Simulation summary

Within GGA-PBE, a sheet of HfSnSeS3 (+2% uniaxial strain along a shortest lattice vector) is found to have an ionization potential of 6.48 eV.

Within LDA, AlBAs2 (C2/m) is found to have a N(E) within ~0.2 eV of EF of 0.112 states/eV per atom.

CoPdSi2 (P21) (-1.2% uniaxial strain along [100]) was studied in LDA, where its N(E) within ~0.2 eV of EF equals 0.408 states/eV per atom, its E_strain equals 0.910 meV per atom and its σ_uniaxial (tensile > 0) equals -2.100 GPa.

Within r²SCAN, TaNb4CN4 (Amm2) (at 4 GPa) is found to have an atomic volume of 10.8 A^3/atom.

Within PET-OMat-S (machine-learned potential), HgCdSeTe (R3m) is found to have an atomic volume of 26.6 A^3/atom.

Within GGA-PBEsol, KSnS₂ (R3̄m) (under uniaxial strain of +1% in the [0001] direction) is found to have a mean transverse normal strain of -0.338 %.

Within GGA-PBEsol, BaZrGe₂ (Pmn2₁) (under uniaxial strain of -2% in the [010] direction) is found to have a N(E) within ~0.2 eV of EF of 0.616 states/eV per atom, an E_strain of 2.944 meV per atom and a σ_uniaxial (tensile > 0) of -1.821 GPa.

InGaAlN₃ (Cm) (under biaxial strain of -0.5% in the (001) plane) was studied in GGA-PBEsol, where its unit cell dimension a equals 12.00 angstrom, its lattice constant b equals 3.244 angstrom, its unit cell dimension c equals 7.801 angstrom, its crystal density equals 5.732 g cm⁻³, its ⟨dNN⟩ equals 1.946 angstrom and its minimum first-shell coordination distance d_min of Ga equals 1.901 angstrom.

Within r²SCAN, Pb₂NiWO₆ (Fm3̄m) ([001] axis strained by +2%, remaining dimensions unchanged) is found to have a ⟨dNN⟩ of 2.119 angstrom, a minimum first-shell coordination distance d_min of Pb of 2.811 angstrom and a distance from Pb to its farthest first-shell neighbor of 2.839 angstrom.

Within r²SCAN, ZrHf3C3Sn (P3m1) (at 6 GPa) is found to have a N(E) within ~0.2 eV of EF of 0.434 states/eV per atom.

Within GGA-PBEsol, InGa2AlSb4 (R3m) (+3% biaxial strain in the (0001) plane, other dimensions held) is found to have a calculated E_gap of 0.00 eV.

LaPbAlHfO₆ (F4̄3m) was studied in LDA, where its atomic volume equals 11.9 A^3/atom.

Within GFN1-xTB (tight binding), In₂Ga₂P₃As (R3m) (under uniaxial strain of +3% in the [0001] direction) is found to have an E_strain of 7.128 meV per atom and a σ_uniaxial (tensile > 0) of 3.155 GPa.

BiSb₃Se₃Te₃ (R3m) was studied in MACE-MPA-0+D3(BJ) (machine-learned potential), where its G_Hill equals 17.21 GPa and its Young's modulus (Voigt–Reuss–Hill average) equals 44.25 GPa.

Sn₂AsBr (Amm2) (under uniaxial strain of +3% in the [100] direction) was studied in LDA, where its atomic volume equals 26.3 A^3/atom.

Within GGA-PBEsol, W₄Cr₃ (C2/m) is found to have a calculated E_gap of 0.00 eV.